Q: What does PBE give for Zr2Fe3Ni (space group P63/mmc)?
A: The a-axis lattice constant is 4.879 angstrom and the c is 16.49 angstrom.

Task: estimate the PBEsol result for MnCoPdNi (space group Pmm2) (+2.25% (100) biaxial strain).
Answer: a-axis lattice constant 2.600 angstrom, cell length b 3.640 angstrom, c 5.320 angstrom, calculated density 9.203 g/cm3, mean distance to the closest neighbouring atom 2.498 angstrom and shortest Ni nearest-neighbour distance 2.514 angstrom

Task: estimate the r²SCAN result for Ge2Sb2Te5 (space group Cm).
Answer: a-axis lattice constant 13.59 angstrom, cell length b 6.084 angstrom, c 9.592 angstrom, calculated density 5.957 g/cm3, mean distance to the closest neighbouring atom 2.817 angstrom and conventional unit-cell parameter β 133.8 deg
When Ge2Sb2Te5 (phase not stated) is measured, the density is 6.15 g/cm³ (approximate).

Task: estimate the PBE result for Pr2YFe13C2 (space group P6/mmm).
Answer: a-axis lattice constant 5.118 angstrom and c 10.81 angstrom

Q: What does PBE+U give for Li4V3Co3O12 (space group F222)?
A: The a-axis lattice constant is 5.621 angstrom, the cell length b is 8.886 angstrom and the c is 16.93 angstrom.

Q: What does PBE give for ordered Sn0.75Ge0.25O2 (space group Immm) (+0.75% [010] uniaxial strain)?
A: The a-axis lattice constant is 6.295 angstrom, the cell length b is 6.761 angstrom, the c is 6.737 angstrom, the calculated density is 6.449 g/cm3, the mean distance to the closest neighbouring atom is 1.996 angstrom and the shortest Sn nearest-neighbour distance is 2.049 angstrom.

Q: What does PBE give for GaVC2 (space group P3m1)?
A: The a-axis lattice constant is 3.286 angstrom, the c is 15.82 angstrom, the calculated density is 4.873 g/cm3 and the mean distance to the closest neighbouring atom is 1.932 angstrom.

Q: What does rev-vdW-DF2 give for MoSeTe (space group P-6m2) (+2.4% (0001) biaxial strain)?
A: The a-axis lattice constant is 3.498 angstrom, the c is 13.38 angstrom, the calculated density is 7.088 g/cm3, the mean distance to the closest neighbouring atom is 2.655 angstrom, the shortest Se nearest-neighbour distance is 2.586 angstrom and the maximum first-shell Se–neighbour separation r_max is 2.586 angstrom.